Calculated properties

crystal & space group & theory & highest magnetic moment on any atom [μ_B] & saturation magnetization [T] & absolute spin polarisation at the Fermi level [%] & min(E$_{non}$-FM) − E$_{FM}$ [meV per magnetic atom] \\
\hline
La$_4$NNi & Cmcm, No. 63 & DFT-r2SCAN & 0.10 & 0.02 & 7 & 82.4 \\
Be$_3$Fe & Pm-3m, No. 221 & DFT-PBE & 1.58 & 0.54 & 33 & 114 \\
Pd3US4 & Pm-3n & r²SCAN+rVV10 & 2.35 & 0.20 & 11 & 26 \\
AlAs$_2$Mn$_3$Zr$_3$ & P-62m, No. 189 & DFT-r2SCAN & 3.37 & 0.62 & 20 & 72.5 \\